crystal & space group & case & theory & remark & result \\
\hline
tetragonal Al4Ga3AuBa2 & P-4m2, no. 115 & Al(Ga) (q = 0) defect (5-fold site), 30 atoms per supercell & LDA & - & density of states within about 0.4 eV of the Fermi energy 0.369 states/eV per atom \\
hexagonal Rh3Ta4 & P6/mmm, no. 191 & Vac(Rh) (q = 0) defect, 28-atom supercell, Rh-rich conditions & OFR2 & doubtful: it includes the strain energy of another functional's geometry & defect formation enthalpy ΔH_f 3.26 eV \\
D019 Co3W & P63/mmc, no. 194 & - & optPBE-vdW & - & reflectance at 589 nm 68.49 %; refractive index at a wavelength of 589 nm 5.282; 589 nm extinction coefficient 5.252; refractive index at a wavelength of 193 nm 1.056; 193 nm extinction coefficient 2.314 \\
TaMo5Ir6 & Pmm2 & - & PBEsol & - & density of states within about 0.4 eV of the Fermi energy 0.632 states/eV per atom; energy relative to the composition-weighted average of MoIr and TaIr in their Pmma forms -6.566 meV per atom \\